| Formula | Space group | Method | Result |
|---|---|---|---|
| SrZr2Pt2 | I4/mmm | r2SCAN | bare Drude plasma energy 3.46 eV; minimum unscreened plasma energy over polarizations 3.29 eV; lowest-energy plasmon 12.81 eV; solar absorptivity of the opaque material 50 %; VLT (10 nm film) 32 %; width of the hyperbolic region 0.00 eV |
| Li2PtIn | F-43m | r2SCAN | bare Drude plasma energy 7.21 eV; lowest-energy plasmon 7.04 eV; −ε′/ε″ (633 nm) 2.3; solar absorptivity of the opaque material 22 %; VLT (10 nm film) 50 %; ⟨ε2^inter⟩ (800–2500 nm) 25 |
| Ti3MnRu2 | P4/mmm | r2SCAN | bare Drude plasma energy 3.39 eV; minimum unscreened plasma energy over polarizations 1.79 eV; lowest-energy plasmon 10.61 eV; solar absorptivity of the opaque material 42 %; VLT (10 nm film) 16 %; width of the hyperbolic region 0.00 eV |
| La2Pd4AuZn3 | P-4m2 | r2SCAN | bare Drude plasma energy 4.21 eV; lowest-energy plasmon 10.37 eV; −ε′/ε″ (633 nm) 0.58; solar absorptivity of the opaque material 37 %; VLT (10 nm film) 34 %; width of the hyperbolic region 0.00 eV |